Simulation summary

r²SCAN run on orthorhombic Pd3Ag3Au2 (space group Pmmm) finished: lightness in the CIE L*a*b* color space = 80, color coordinate a* = 1, colour coordinate b* = 6, CIELAB chroma = 6